Compound; Symmetry; Theory; Computed E_g [eV]
Hf6CoZn2; P-62m; r2SCAN; 0.00
BaCu(TeO3)2; C2/c; r2SCAN+U; 2.38
BaSrCd2O2S2; P3m1; HSE06; 3.04
NaTa(BO3)2; R-3; r2SCAN; 4.53
Cs2CrSe2S; C2/c; HSE06; 0.81
LiSrInF6; P312; r2SCAN; 6.45
TlUH2Cl8; P-1; HSE06; 3.43
C10H7CuN7O; P-1; HSE06; 3.80